First-principles data

NbSi3C3Sn [P3m1] was studied in rev-vdW-DF2, where its formation energy equals 0.07 eV per atom.